DFT results

the study of doping limits (r2SCAN+rVV10, against HSE06's band edges) run on orthorhombic MgS2Zn (Pna21, no. 33) finished: p-type doping limit above the valence-band top = 0.09 eV, n-type doping limit below the conduction-band bottom = 0.36 eV, higher doping limit = 0.36 eV
r2SCAN, Reuss's bound at 300 K run on C14 FeBe2 (P63/mmc) finished: Reuss bulk modulus at 300 K by r2SCAN = 145.4 GPa
r²SCAN run on rhombohedral NbW4 (R-3m, no. 166), (01-18) facet finished: surface energy = 3.52 J/m2
r2SCAN+rVV10 run on orthorhombic AlTi4Zn3 (Pmmm, no. 47) finished: volume = 15.4 Å³/atom